| formula | space group | theory | remark | highest-frequency Γ mode without LO–TO splitting [cm-1] |
|---|---|---|---|---|
| ordered In0.6Ga0.4As0.4Sb0.6 | Cm, monoclinic | PET-OMAD-S (machine-learned potential) | without LO-TO splitting | 231 |
| Y-Pd-Mn compound YPdMn | Pmma, orthorhombic | PBEsol | not the ground state; doubtful; without LO-TO splitting | 395 |
| nickel gold silver germanide Ni3Au2AgGe2 | Amm2, orthorhombic | PET-OMat-S (machine-learned potential) | without LO-TO splitting | 253 |
| Ta-Pd compound TaPd | P4/mmm, tetragonal | PBEsol | without LO-TO splitting | 182 |